Computed values

Task: estimate the DFT (r2SCAN) result for CaN2Ni (P4/mmm).
Answer: magnetization M 0.00 μ_B/atom

Q: What does r2SCAN+rVV10 give for AlO6SnTa (P321)?
A: The E_f is -2.82 eV per atom.

Task: estimate the DFT (r2SCAN) result for the (101) surface of V8MoGe (P2/m).
Answer: surface formation energy 2.54 J m⁻²

Q: What does DFT (r2SCAN) give for Na3Os2Sb5 (P-1)?
A: The volume is 25.1 Å³ per atom.

Task: estimate the r2SCAN+rVV10 result for Gd2O5Sn (P2_12_12_1) (remark: the magnetic order is undecided).
Answer: magnetization M 0.00 μ_B/atom

Task: estimate the r2SCAN+rVV10 result for CO7Ta2 (P-1).
Answer: magnetization M 0.00 μ_B/atom

Q: What does r2SCAN+rVV10 give for Br2Fe2S (Cmc2_1)?
A: The calculated Eg^dir is 0.39 eV.

Task: estimate the r2SCAN+rVV10 result for MgMoO6Te (P2_12_12).
Answer: E_f -2.05 eV per atom

Task: estimate the DFT (r2SCAN) result for the (01-12) surface of PdGaAl (R-3m).
Answer: surface formation energy 1.11 J m⁻²

Q: What does DFT (r2SCAN) give for F6NbZr (Fm-3m)?
A: The volume is 18.6 Å³ per atom.

Task: estimate the DFT (r2SCAN) result for Fe2NiSb2 (P-6m2).
Answer: E_f 0.08 eV per atom

Task: estimate the hybrid DFT (HSE06) result for LiInSe2 (Pna21).
Answer: calculated band gap 2.63 eV
Experimentally, LiInSe2 (Pna21) has a band gap of 2.86 eV (orthorhombic, direct).